With GGA-PBEsol, we obtain for the (010) surface of Co1 Ir1 (Pnma, no. 62) (film 8.4 angstroms in thickness) a work function of 5.42 eV.
With r²SCAN, we obtain for the (101) surface of Rh2 Sn2 Sr1 (I4/mmm, no. 139) (film 8.2 angstroms in thickness) a work function of 4.06 eV.
Calculations on the (001) surface of Mn4CuS8 (F-43m) (9.2 Å film) with r²SCAN (remark: not the ground state) yield a work function of 5.58 eV.
Calculations on the (11-20) surface of Ag1 Au1 Cu1 In1 (P3m1, no. 156) (film 4.5 angstroms in thickness) with r²SCAN yield a work function of 4.63 eV.
With r²SCAN, we obtain for the (001) surface of coldwellite (Pd₃Ag₂S) (film 5.4 angstroms in thickness) a work function of 4.96 eV.
With HSE, we obtain for the (10-11) surface of Nb7Rh6 (R-3m) (4.4 Å film) a work function of 4.00 eV.
With GGA-PBEsol, we obtain for the (001) surface of Ag1 F4 Pd1 (P2₁/c, no. 14) (film 5.6 angstroms in thickness) a work function of 6.85 eV.
With HSE06+D3(BJ), we obtain for an ultrathin sheet of Bi2 In1 Te4 (R-3m, no. 166) (2 ML) a work function of 4.75 eV.